Relaxed structures from a DFT study of N on O's site near the interface of amorphous Al2O3 on amorphous In3GaZn2O8

They can include metastable forms and reference structures, such as a clean host or a free molecule. Learned potentials proposed many of the starting structures, and made any amorphous part.

A periodic cell (Al52Ga10In30NO157Zn20, charge +1), relaxed in r2SCAN:
270
Lattice="11 0 0 0 11 0 0 0 26.1985" pbc="T T T"
O 7.527 9.449 0.283
O 0.276 10.025 0.25
In 8.221 3.425 0.397
In 2.554 3.833 0.624
O 5.547 7.169 0.648
Zn 6.805 0.223 0.667
Zn 3.541 0.38 0.741
O 9.072 5.168 0.951
Ga 5.755 5.283 1.047
In 10.95 6.016 1.099
In 3.457 7.451 1.113
In 9.378 9.077 1.088
O 5.96 3.203 1.177
O 1.274 7.673 1.191
O 3.877 5.242 1.432
Zn 0.045 2.515 1.641
O 3.236 9.717 1.728
O 9.184 2.252 1.824
O 3.243 2.122 1.868
Zn 1.323 9.637 1.987
O 0.914 4.223 2.204
O 5.861 0.211 2.337
O 9.581 7.377 2.392
O 0.852 0.812 2.561
Zn 8.453 5.621 2.722
O 6.53 5.708 2.799
O 8.949 10.373 2.752
In 5.261 2.183 2.85
O 3.838 7.325 3.17
Ga 2.358 1.53 3.428
Zn 4.237 5.348 3.446
In 4.286 9.482 3.545
Ga 10.421 0.117 3.566
Zn 8.874 2.731 3.655
O 0.293 9.426 3.754
O 7.095 2.019 3.993
O 6.216 8.962 4.003
In 7.221 10.787 3.96
O 9.468 4.557 4.056
Ga 10.153 7.865 4.084
O 3.732 0.521 4.161
O 4.795 3.674 4.283
In 0.685 4.578 4.297
O 0.508 6.755 4.579
In 6.641 7.035 4.641
Zn 2.414 7.199 4.566
O 9.992 1.436 4.724
O 1.774 2.676 4.731
O 2.691 5.304 4.785
O 8.681 7.64 5.178
O 3.105 8.875 5.246
Zn 1.242 9.514 5.515
In 6.385 2.971 5.702
O 7.055 5.087 5.686
O 7.279 0.113 6.013
In 3.311 3.84 6.061
Zn 3.713 0.393 6.168
In 9.075 4.857 6.19
O 5.315 6.994 6.243
Zn 1.085 1.823 6.371
O 0.124 4.424 6.37
O 10.222 9.984 6.398
O 4.591 2.172 6.503
O 1.829 0.018 6.574
In 9.187 0.87 6.61
O 8.25 2.914 6.782
Zn 0.688 6.07 7.147
In 3.967 8.207 7.179
O 0.937 8.419 7.198
In 9.103 8.414 7.242
Zn 6.021 5.583 7.333
O 2.144 2.949 7.631
O 9.643 6.381 7.635
O 4.486 10.264 7.554
N 1.95 7.41 7.679
O 10.927 1.234 7.847
O 4.347 4.662 7.932
Ga 0.604 10.24 8.003
In 6.502 10.748 8.012
O 7.266 8.723 8.153
O 8.353 0.651 8.527
In 4.015 2.55 8.628
O 5.963 1.752 8.811
In 7.785 2.8 8.92
O 6.974 4.882 8.886
In 0.447 2.889 9.132
O 10.075 9.394 9.055
Zn 8.791 5.631 9.289
O 4.487 8.084 9.303
O 1.726 9.857 9.531
O 9.559 3.828 9.581
Zn 2.126 7.5 9.651
In 3.887 10.13 9.779
O 3.242 1.135 9.96
In 4.838 5.226 9.99
In 6.596 8.27 10.114
O 6.013 10.358 10.219
In 9.248 0.108 10.309
O 1.852 3.742 10.366
O 8.571 7.205 10.448
Ga 10.189 8.171 10.473
O 10.816 1.419 10.601
O 4.658 3.268 10.632
Zn 1.487 0.432 10.7
O 0.539 7.004 10.726
Zn 5.931 1.548 10.852
O 7.92 1.742 10.931
O 3.164 6.328 10.905
O 6.022 6.445 11.177
Ga 3.044 2.754 11.521
O 9.822 9.57 11.683
In 1.448 5.324 11.84
In 9.298 2.919 11.898
O 3.619 9.535 11.92
Zn 7.895 6.327 12.14
In 4.418 7.483 12.177
O 2.124 1.319 12.315
O 10.834 4.09 12.455
O 6.213 8.627 12.514
O 5.232 1.261 12.643
O 8.001 4.501 12.637
Zn 5.426 10.374 12.709
O 2.941 4.114 12.781
O 10.015 1.42 13.34
Ga 9.889 8.943 13.402
O 8.636 7.547 13.526
Ga 0.847 1.439 13.596
In 2.419 9.433 13.615
O 0.593 8.342 13.769
O 3.425 7.533 13.95
O 0.965 5.639 14.096
Ga 5.848 2.045 14.16
O 5.65 3.89 14.223
Al 10.963 4.23 14.198
Al 7.481 4.182 14.289
Zn 3.82 4.499 14.342
O 7.662 2.386 14.465
In 7.044 8.499 14.512
O 1.285 10.924 14.538
O 6.257 10.423 14.614
O 0.932 2.869 14.739
O 9.362 9.926 14.875
Al 0.724 7.076 14.995
In 9.126 1.077 15.228
O 9.466 4.456 15.153
O 7.254 5.662 15.362
O 3.046 9.379 15.687
Al 3.624 7.637 15.815
O 5.2 1.56 15.885
O 4.013 5.767 15.87
O 10.178 7.247 15.887
O 5.586 7.672 15.897
Al 8.921 5.987 15.986
Al 6.09 0.047 16.236
O 1.917 6.918 16.247
Al 1.792 10.51 16.229
O 2.978 3.526 16.273
Al 9.712 8.949 16.347
Al 5.728 5.84 16.372
Al 1.216 2.638 16.508
O 8.029 8.418 16.605
O 10.376 2.048 16.704
Al 2.352 5.199 16.667
O 7.766 0.381 16.763
O 2.046 1.124 16.84
Al 4.504 2.857 16.919
O 0.262 9.711 16.913
O 0.622 4.331 17.017
O 5.686 4.174 17.205
Al 9.742 3.613 17.303
O 5.458 9.848 17.368
Al 6.485 8.271 17.465
O 8.843 5.191 17.579
O 7.998 2.891 17.771
O 6.551 6.414 17.95
O 3.847 7.752 17.856
Al 7.212 4.45 18.098
O 2.559 10.253 18.206
Al 7.858 1.237 18.304
Al 4.056 9.407 18.328
O 4.168 2.023 18.419
O 2.516 5.308 18.427
Al 0.798 9.617 18.639
Al 2.509 1.13 18.667
O 1.391 2.573 18.745
Al 2.668 6.971 18.915
Al 1.056 4.382 19.029
O 10.158 3.507 19.128
O 6.422 0.628 19.163
O 1.284 8.009 19.155
O 6.762 8.569 19.23
O 10.094 9.099 19.227
O 9.265 0.887 19.329
O 0 5.769 19.441
O 0.731 0.206 19.513
Al 10.828 1.859 19.458
Al 7.15 6.834 19.667
Al 5.017 1.577 19.937
O 7.422 4.756 19.854
Al 9.375 5.052 19.887
Al 10.607 7.452 19.886
O 8.864 6.826 20.006
O 4.478 9.396 20.137
Al 9.411 10.357 20.223
Al 6.322 10.03 20.264
O 3.288 0.917 20.381
O 3.366 6.812 20.534
O 5.828 2.879 20.938
O 1.799 4.307 20.853
O 5.874 6.435 20.865
O 7.911 10.218 21.057
O 0.38 1.9 21.216
Al 6.075 4.679 21.287
Al 4.756 7.8 21.287
Al 0.885 0.19 21.389
O 5.506 0.407 21.385
O 2.022 9.842 21.544
Al 3.73 10.527 21.453
O 9.747 4.652 21.588
Al 2.874 5.51 21.606
O 0.073 7.457 21.612
O 10.35 10.401 21.701
Al 1.324 3.084 22.02
O 6.084 8.819 21.996
O 4.294 4.609 22.205
Al 6.421 1.741 22.255
Al 1.635 8.149 22.37
Al 0.029 5.751 22.473
O 3.545 8.249 22.596
Al 7.5 9.576 22.642
O 8.095 2.272 22.652
O 7.114 4.85 22.811
O 1.8 6.288 22.773
Al 8.746 4.065 22.929
O 2.689 2.401 22.99
O 0.547 4.002 23.258
O 3.895 10.91 23.279
O 0.905 0.414 23.433
Al 10.406 10.012 23.4
Al 4.062 3.408 23.485
O 8.925 8.901 23.468
O 6.989 0.075 23.589
O 5.518 2.404 23.668
O 9.771 5.876 23.755
Al 2.548 0.841 23.858
O 0.682 8.803 23.87
O 4.943 6.439 24.146
Al 8.425 1.428 24.209
Al 6.486 5.74 24.227
Al 4.074 7.905 24.219
Al 5.333 10.803 24.307
Al 9.185 7.368 24.38
O 9.743 0.286 24.582
O 9.261 3.328 24.569
O 7.496 7.097 24.84
O 5.313 9.109 24.839
Al 0.001 3.76 24.879
O 3.937 3.412 25.276
Al 0.431 0.584 25.372
O 2.751 8.037 25.377
O 2.248 0.591 25.544
O 7.389 1.761 25.639
Al 5.618 2.639 25.572
O 6.517 4.557 25.553
Al 0.971 8.408 25.619
O 5.097 0.787 25.783
O 0.974 4.898 25.828
O 10.213 7.699 25.804
Al 6.49 8.198 25.815
O 0.338 2.3 25.887

A periodic cell (Al52Ga10In30NO157Zn20, charge +4, net moment 1 μB), relaxed in r2SCAN:
270
Lattice="11 0 0 0 11 0 0 0 26.1985" pbc="T T T"
O 0.277 10.033 0.234
O 7.519 9.409 0.294
In 8.243 3.394 0.351
In 2.551 3.819 0.588
Zn 6.781 0.176 0.701
Zn 3.499 0.41 0.714
O 5.55 7.126 0.673
O 9.11 5.13 0.926
Ga 5.749 5.232 1.072
In 10.968 6.019 1.063
In 3.457 7.425 1.092
In 9.378 9.055 1.082
O 5.944 3.155 1.207
O 1.285 7.678 1.19
O 3.86 5.224 1.425
Zn 10.994 2.586 1.616
O 3.216 9.729 1.67
O 3.226 2.14 1.843
O 9.145 2.24 1.855
Zn 1.313 9.637 1.951
O 0.89 4.268 2.213
O 5.862 0.136 2.389
O 9.644 7.343 2.408
O 0.827 0.882 2.514
Zn 8.487 5.604 2.683
O 8.918 10.349 2.721
O 6.567 5.683 2.792
In 5.238 2.118 2.871
O 3.792 7.325 3.162
Ga 10.386 0.171 3.448
Ga 2.318 1.602 3.396
Zn 4.099 5.328 3.419
In 4.261 9.553 3.461
Zn 8.762 2.682 3.672
O 0.28 9.476 3.704
In 7.246 10.666 4.024
O 3.706 0.595 4.123
O 7.022 1.874 4.145
O 9.405 4.513 4.066
Ga 10.118 7.939 4.092
O 6.084 8.964 4.136
O 4.728 3.691 4.242
In 0.61 4.552 4.293
In 6.577 6.996 4.549
Zn 2.384 7.257 4.543
O 9.954 1.395 4.71
O 1.746 2.716 4.73
O 2.581 5.356 4.803
O 0.426 6.877 4.857
O 8.559 7.825 5.057
O 3.074 8.957 5.189
Zn 1.254 9.699 5.431
In 6.266 3.086 5.672
O 6.991 5.114 5.694
Zn 3.699 0.536 6.119
In 3.244 3.955 6.129
O 7.637 10.576 6.111
In 8.969 4.73 6.204
O 5.215 6.955 6.165
Zn 1.082 1.898 6.371
O 0.03 4.386 6.352
O 4.531 2.278 6.527
O 10.506 9.805 6.478
O 1.857 0.089 6.599
In 9.201 0.888 6.598
O 8.124 2.829 6.742
Zn 0.229 6.241 6.823
In 4.228 8.477 7.016
In 8.821 8.609 7.095
Zn 5.968 5.641 7.346
O 1.846 8.26 7.303
O 9.38 6.509 7.453
O 4.564 10.455 7.492
O 2.107 3.005 7.665
O 10.892 1.296 7.815
N 1.484 7.228 7.916
O 4.323 4.702 7.97
Ga 0.546 10.44 8.017
In 6.527 10.797 8.116
O 7.083 8.678 8.25
O 8.385 0.665 8.537
In 4.011 2.598 8.656
O 5.981 1.796 8.827
In 7.807 2.833 8.93
O 6.942 4.917 8.883
O 10.025 9.409 9.002
In 0.439 3.034 9.121
O 3.997 8.156 9.094
Zn 8.741 5.745 9.199
O 9.565 3.966 9.276
O 1.602 10.029 9.504
Zn 2.358 7.413 9.824
In 3.8 10.166 9.799
O 3.257 1.181 9.983
In 4.976 5.203 10.041
O 5.948 10.344 10.223
In 9.302 0.152 10.327
In 6.831 8.389 10.334
O 1.881 3.758 10.407
Ga 10.337 8.222 10.415
O 8.722 7.223 10.479
O 10.773 1.569 10.58
Zn 1.434 0.564 10.692
O 4.696 3.271 10.672
O 0.707 7.067 10.743
Zn 5.941 1.599 10.88
O 7.939 1.783 10.923
O 3.333 6.229 11.043
O 6.118 6.548 11.13
Ga 3.078 2.74 11.554
O 9.906 9.593 11.658
In 1.499 5.292 11.909
O 3.657 9.481 11.907
In 9.265 2.857 12.072
Zn 8.079 6.305 12.161
O 2.13 1.302 12.324
In 4.541 7.465 12.269
O 10.79 4.124 12.482
O 6.306 8.697 12.519
O 7.984 4.5 12.65
O 5.226 1.279 12.652
Zn 5.409 10.397 12.748
O 2.927 4.037 12.858
O 10.048 1.335 13.355
Ga 9.945 8.966 13.388
O 8.689 7.574 13.516
Ga 0.883 1.419 13.631
In 2.445 9.409 13.608
O 0.624 8.32 13.769
O 3.465 7.522 13.97
O 1.006 5.624 14.132
Ga 5.874 2.05 14.165
Al 10.976 4.234 14.231
O 5.674 3.893 14.253
Al 7.488 4.194 14.316
O 7.711 2.383 14.402
Zn 3.838 4.48 14.38
In 7.128 8.539 14.547
O 1.301 10.887 14.532
O 6.257 10.428 14.62
O 0.912 2.851 14.763
O 9.358 9.907 14.872
Al 0.746 7.074 15.016
O 9.479 4.445 15.191
In 9.142 1.062 15.254
O 7.284 5.668 15.385
O 3.082 9.377 15.68
Al 3.659 7.642 15.83
O 5.226 1.573 15.882
O 4.034 5.771 15.886
O 10.201 7.237 15.905
O 5.625 7.678 15.896
Al 8.941 5.985 16.026
Al 6.089 0.052 16.242
Al 1.82 10.495 16.219
O 2.984 3.526 16.27
O 1.939 6.926 16.27
Al 5.749 5.848 16.381
Al 9.737 8.942 16.352
Al 1.224 2.623 16.533
O 8.059 8.415 16.628
O 10.382 2.028 16.735
Al 2.367 5.197 16.662
O 7.768 0.383 16.762
O 2.073 1.109 16.819
Al 4.52 2.867 16.91
O 0.284 9.706 16.901
O 0.623 4.329 17.032
O 5.699 4.181 17.214
Al 9.746 3.606 17.305
O 5.481 9.852 17.381
Al 6.504 8.274 17.474
O 8.87 5.195 17.621
O 8.007 2.893 17.77
O 3.876 7.76 17.843
O 6.573 6.415 17.964
Al 7.22 4.452 18.106
O 2.57 10.24 18.207
Al 7.865 1.236 18.304
Al 4.075 9.411 18.331
O 4.177 2.019 18.398
O 2.515 5.299 18.426
Al 2.53 1.119 18.641
Al 0.81 9.612 18.622
O 1.389 2.542 18.709
Al 2.68 6.973 18.866
Al 1.062 4.348 19.012
O 10.168 3.493 19.139
O 1.274 7.985 19.131
O 6.433 0.631 19.175
O 6.784 8.566 19.243
O 10.09 9.078 19.198
O 9.264 0.867 19.332
Al 10.828 1.831 19.438
O 0.729 0.18 19.511
O 0.022 5.73 19.534
Al 7.163 6.834 19.677
Al 10.606 7.43 19.793
Al 5.019 1.583 19.909
O 7.433 4.747 19.868
Al 9.365 5.012 19.909
O 8.889 6.812 20.034
O 4.49 9.398 20.142
Al 9.407 10.331 20.214
Al 6.336 10.031 20.264
O 3.298 0.925 20.361
O 3.392 6.813 20.478
O 1.82 4.236 20.806
O 5.805 2.889 20.924
O 5.887 6.431 20.875
O 7.918 10.197 21.078
O 0.369 1.876 21.207
Al 6.063 4.682 21.281
Al 4.758 7.793 21.274
Al 0.883 0.171 21.375
O 5.505 0.405 21.39
Al 3.762 10.56 21.439
Al 2.883 5.472 21.473
O 2.061 9.848 21.544
O 9.682 4.598 21.634
O 0.09 7.461 21.595
O 10.382 10.311 21.677
Al 1.354 3.036 21.998
O 6.065 8.804 22.013
Al 6.365 1.753 22.231
O 4.258 4.611 22.194
Al 1.698 8.238 22.398
Al 10.967 5.62 22.496
O 1.686 6.325 22.543
O 3.541 8.162 22.615
Al 7.5 9.52 22.647
O 8.057 2.154 22.652
O 7.087 4.784 22.817
Al 8.649 3.887 22.89
O 2.709 2.364 22.969
O 0.61 4.002 23.236
O 3.891 10.869 23.285
O 0.89 0.396 23.414
O 8.947 8.861 23.45
Al 10.413 10 23.397
Al 4.059 3.399 23.482
O 6.985 10.976 23.648
O 5.514 2.388 23.668
Al 2.54 0.817 23.844
O 9.896 5.921 23.83
O 0.7 8.793 23.857
Al 8.316 1.249 24.203
Al 6.498 5.686 24.249
O 4.945 6.367 24.18
Al 4.095 7.842 24.234
Al 5.315 10.739 24.332
Al 9.193 7.36 24.406
O 9.241 3.369 24.527
O 9.727 0.245 24.574
Al 10.968 3.8 24.847
O 7.504 7.057 24.843
O 5.298 9.051 24.866
O 3.942 3.393 25.269
O 2.737 7.976 25.35
Al 0.401 0.608 25.366
O 2.214 0.637 25.529
Al 5.611 2.607 25.587
O 6.524 4.507 25.58
Al 0.976 8.41 25.619
O 7.382 1.716 25.652
O 5.089 0.752 25.792
O 0.998 4.892 25.804
O 10.218 7.716 25.822
Al 6.491 8.149 25.832
O 0.266 2.325 25.871

A periodic cell (Al52Ga10In30NO157Zn20, charge +2, net moment 1 μB), relaxed in r2SCAN:
270
Lattice="11 0 0 0 11 0 0 0 26.1985" pbc="T T T"
O 0.305 10.064 0.244
O 7.535 9.406 0.295
In 8.233 3.399 0.372
In 2.554 3.83 0.558
Zn 6.797 0.175 0.673
Zn 3.497 0.436 0.709
O 5.561 7.139 0.657
O 9.146 5.128 0.897
Ga 5.753 5.246 1.062
In 10.997 6.042 1.089
In 3.474 7.442 1.111
In 9.402 9.078 1.083
O 5.962 3.16 1.202
O 1.307 7.704 1.196
O 3.868 5.234 1.413
Zn -0.001 2.62 1.625
O 3.238 9.754 1.657
O 3.232 2.178 1.822
O 9.15 2.256 1.865
Zn 1.338 9.638 1.973
O 0.898 4.295 2.239
O 5.898 0.157 2.372
O 9.657 7.355 2.411
O 0.849 0.903 2.531
Zn 8.51 5.618 2.652
O 8.974 10.372 2.721
O 6.595 5.684 2.763
In 5.248 2.127 2.869
O 3.807 7.331 3.187
Ga 2.338 1.65 3.386
Zn 4.083 5.342 3.415
In 4.334 9.586 3.412
Ga 10.446 0.155 3.487
Zn 8.79 2.69 3.681
O 0.32 9.466 3.735
O 9.411 4.529 4.046
O 6.183 8.948 3.989
In 7.292 10.683 3.996
O 3.767 0.676 4.076
O 7.045 1.885 4.147
Ga 10.16 7.913 4.107
O 4.74 3.704 4.228
In 0.626 4.631 4.321
In 6.593 7.001 4.521
O 9.979 1.393 4.725
O 1.748 2.749 4.728
Zn 2.474 7.3 4.721
O 2.624 5.372 4.824
O 0.452 6.836 4.835
O 8.593 7.783 5.072
O 3.219 9.112 5.13
Zn 1.327 9.582 5.498
In 6.259 3.079 5.671
O 6.971 5.106 5.665
Zn 3.697 0.477 6.068
In 3.245 3.936 6.119
O 7.65 10.585 6.087
In 8.957 4.777 6.158
O 5.294 7.012 6.174
Zn 1.078 1.881 6.339
O 10.991 4.369 6.37
O 4.523 2.252 6.508
O 10.554 9.72 6.496
O 1.852 0.08 6.591
In 9.182 0.917 6.595
O 8.125 2.858 6.748
Zn 0.268 6.174 7.005
O 2.189 7.9 6.955
In 4.269 8.48 7.086
In 8.85 8.571 7.106
Zn 5.973 5.643 7.329
O 9.353 6.467 7.485
O 4.559 10.482 7.516
O 2.098 2.986 7.652
O 10.886 1.284 7.791
O 4.337 4.684 7.949
N 1.645 7.089 7.887
Ga 0.541 10.431 8.007
In 6.529 10.81 8.103
O 7.091 8.705 8.222
O 8.379 0.683 8.526
In 3.997 2.576 8.637
O 5.97 1.805 8.816
In 7.786 2.839 8.926
O 6.931 4.914 8.881
O 10.011 9.419 9.021
In 0.429 3.012 9.102
Zn 8.73 5.724 9.231
O 4.204 8.184 9.212
O 9.544 3.93 9.423
O 1.63 9.992 9.455
Zn 2.361 7.361 9.675
In 3.814 10.176 9.812
O 3.234 1.178 9.982
In 4.958 5.188 10.029
O 5.974 10.388 10.232
In 9.263 0.127 10.327
In 6.713 8.366 10.273
O 1.871 3.759 10.373
Ga 10.31 8.209 10.426
O 10.769 1.524 10.544
O 8.669 7.243 10.462
Zn 1.427 0.522 10.677
O 4.674 3.256 10.662
O 0.685 7.077 10.752
Zn 5.926 1.583 10.883
O 7.919 1.758 10.918
O 3.304 6.235 10.986
O 6.088 6.524 11.144
Ga 3.042 2.75 11.539
O 9.904 9.597 11.666
In 1.48 5.331 11.856
O 3.624 9.522 11.929
In 9.283 2.892 11.955
Zn 8.014 6.319 12.134
In 4.473 7.483 12.225
O 2.091 1.309 12.308
O 10.819 4.107 12.412
O 6.248 8.685 12.508
O 7.952 4.487 12.568
O 5.208 1.283 12.663
O 2.907 4.065 12.83
Zn 5.388 10.401 12.767
O 10.012 1.379 13.331
Ga 9.91 8.966 13.39
O 8.648 7.581 13.499
Ga 0.844 1.422 13.618
In 2.415 9.418 13.625
O 0.595 8.339 13.782
O 3.443 7.524 13.963
O 0.968 5.642 14.078
Ga 5.841 2.079 14.171
O 5.661 3.92 14.214
Al 10.958 4.238 14.157
Al 7.507 4.207 14.261
O 7.668 2.396 14.424
Zn 3.824 4.508 14.353
In 7.073 8.506 14.538
O 6.234 10.41 14.627
O 1.286 10.912 14.551
O 0.893 2.869 14.737
O 9.353 9.924 14.871
O 9.418 4.498 15
Al 0.712 7.067 14.999
In 9.102 1.075 15.233
O 7.248 5.689 15.336
O 3.038 9.366 15.691
Al 3.624 7.628 15.835
O 5.191 1.569 15.882
O 4.011 5.759 15.886
O 10.16 7.234 15.879
O 5.586 7.67 15.903
Al 8.925 5.951 15.955
Al 6.064 0.046 16.245
O 1.907 6.902 16.246
Al 1.787 10.495 16.248
O 2.956 3.517 16.277
Al 9.708 8.94 16.346
Al 5.735 5.834 16.368
Al 1.189 2.634 16.506
O 8.02 8.447 16.613
O 10.346 2.046 16.704
Al 2.34 5.188 16.677
O 7.74 0.387 16.762
O 2.014 1.118 16.849
Al 4.488 2.854 16.928
O 0.251 9.694 16.923
O 0.591 4.313 17.039
O 5.689 4.162 17.199
Al 9.728 3.565 17.403
O 5.444 9.842 17.376
O 8.834 5.14 17.529
Al 6.48 8.267 17.472
O 7.986 2.861 17.822
O 6.563 6.399 17.949
O 3.839 7.741 17.857
Al 7.208 4.433 18.103
O 2.545 10.237 18.199
Al 7.843 1.203 18.326
Al 4.046 9.396 18.34
O 4.152 2.004 18.419
O 2.504 5.294 18.433
Al 2.487 1.113 18.675
Al 0.786 9.594 18.652
O 1.368 2.556 18.768
Al 2.668 6.956 18.922
Al 1.059 4.365 19.056
O 6.409 0.594 19.183
O 10.135 3.48 19.196
O 1.279 7.984 19.166
O 6.76 8.551 19.235
O 10.092 9.072 19.25
O 9.261 0.855 19.34
O 0.729 0.184 19.53
Al 10.821 1.829 19.497
O 10.986 5.735 19.475
Al 7.151 6.819 19.669
Al 4.997 1.544 19.933
O 7.429 4.733 19.863
Al 10.609 7.427 19.912
Al 9.368 5.036 19.959
O 8.86 6.807 20.027
O 4.471 9.368 20.143
Al 9.405 10.328 20.242
Al 6.317 9.997 20.286
O 3.282 0.882 20.38
O 3.375 6.789 20.532
O 5.815 2.848 20.929
O 1.81 4.285 20.855
O 5.876 6.41 20.863
O 7.906 10.196 21.077
O 0.376 1.877 21.241
Al 6.057 4.655 21.281
Al 4.759 7.775 21.285
Al 0.88 0.165 21.41
O 5.486 0.367 21.401
Al 3.72 10.491 21.469
Al 2.886 5.488 21.605
O 0.08 7.42 21.637
O 2.015 9.815 21.555
O 9.712 4.661 21.669
O 10.345 10.376 21.718
Al 1.343 3.059 22.024
O 6.093 8.785 21.991
Al 6.389 1.7 22.235
O 4.308 4.587 22.197
Al 1.644 8.125 22.383
Al 0.067 5.726 22.525
O 8.079 2.164 22.613
O 3.561 8.237 22.596
Al 7.511 9.524 22.655
O 7.103 4.786 22.809
O 1.839 6.275 22.781
Al 8.671 3.897 22.867
O 2.72 2.374 22.962
O 0.589 3.987 23.257
O 3.881 10.879 23.307
O 0.9 0.401 23.439
Al 10.417 9.99 23.419
Al 4.084 3.381 23.473
O 8.943 8.86 23.483
O 6.992 0.015 23.618
O 5.534 2.365 23.667
Al 2.541 0.842 23.855
O 9.98 5.876 23.928
O 0.699 8.79 23.878
O 4.976 6.413 24.147
Al 8.371 1.332 24.2
Al 6.51 5.693 24.234
Al 4.092 7.872 24.215
Al 5.327 10.763 24.321
Al 9.236 7.343 24.419
O 9.205 3.33 24.514
O 9.732 0.263 24.587
Al 10.917 3.897 24.848
O 7.537 7.042 24.845
O 5.335 9.068 24.839
O 3.966 3.4 25.258
Al 0.397 0.657 25.371
O 2.774 8.029 25.374
O 2.211 0.728 25.545
O 7.389 1.722 25.649
Al 5.625 2.608 25.583
O 6.523 4.518 25.572
Al 1.001 8.434 25.625
O 5.097 0.758 25.794
O 1.012 4.923 25.824
O 10.236 7.736 25.846
Al 6.512 8.15 25.809
O 0.228 2.381 25.876
